First-principles data

Task: estimate the PBEsol result for the (11-20) surface of AlSiCN (P3m1) (6.2 Å film).
Answer: IP 5.24 eV

Q: What does mTASK give for a (110)-oriented surface of tetragonal YCuP (I4_1md, no. 109) (5.5 Å thick film)?
A: The IP is 2.76 eV.

Q: What does PBEsol give for a (11-20)-oriented surface of rhombohedral MgCdSeTe (R3m, no. 160) (4.4 Å thick film)?
A: The IP is 5.84 eV.

Task: estimate the r2SCAN result for a (110)-oriented surface of monoclinic BaTa2O6 (C2/m, no. 12) (14.3 Å thick film).
Answer: IP 6.86 eV

Q: What does HSE06 give for a (001)-oriented surface of orthorhombic Ca2CdO3 (Immm, no. 71) (5.0 Å thick film)?
A: The IP is 3.55 eV.

Task: estimate the r2SCAN result for a (100)-oriented surface of orthorhombic CaMgGe (Pnma, no. 62) (18.5 Å thick film).
Answer: IP 2.11 eV

Task: estimate the LDA result for the (101) surface of Tl2SeCl2Br4 (I4/m) (17.4 Å film).
Answer: IP 6.62 eV

Q: What does r2SCAN+D3(BJ) give for a (100)-oriented surface of monoclinic Ga3Al2P5 (C2, no. 5) (8.6 Å thick film)?
A: The IP is 4.98 eV.

Q: What does LDA give for an atomically thin sheet of orthorhombic Sb4S3Se3 (Pmc2_1, no. 26) (2-layer stack) (remark: doubtful)?
A: The IP is 5.53 eV.

Task: estimate the HSEsol+SOC result for the (11-20) surface of BaSiF6 (R-3m) (14.4 Å film).
Answer: IP 10.39 eV

Q: What does rev-vdW-DF2 give for a (010)-oriented surface of monoclinic Mg2ZnTe3 (Cc, no. 9) (20.1 Å thick film)?
A: The IP is 5.82 eV.

Task: estimate the HISS result for an atomically thin sheet of SnTiO3.
Answer: IP 6.44 eV

Q: What does HISS+SOC give for a (11-20)-oriented surface of rhombohedral Cd4ZnS4Te (R3m, no. 160) (6.2 Å thick film)?
A: The IP is 6.27 eV.

Q: What does HISS give for Ge substituting for P (site 2 of 4) in a sheet of SiP2 (1 in 32)?
A: The IP is 6.29 eV.

Task: estimate the rev-vdW-DF2 result for a sheet of BiSb3Se4Te2 (Cm) (3 layers).
Answer: IP 5.45 eV

Task: estimate the r2SCAN result for a (010)-oriented surface of monoclinic Ba2GeNAs (P2_1/m, no. 11) (4.2 Å thick film).
Answer: IP 3.01 eV